{"formula": "4H-SiC", "case": "V_Si-O_i complex", "xc": "hybrid DFT (HSE06)", "remark": "v_Si–O_i(0) can rearrange into a lower defect; v_Si–O_i can rearrange into a lower defect; another spin is within 0.1 eV", "total magnetic moment in charge state 0 [μ_B]": 0}
{"formula": "ordered Hf0.5Zr0.5O2", "sg": "Pc", "case": "Mg_Hf-Si_Hf complex, alloy with ordered site occupancy", "xc": "hybrid DFT (HSE06)", "remark": "the host may rearrange around Mg_Hf–Si_Hf(0)", "total magnetic moment in charge state 0 [μ_B]": 0}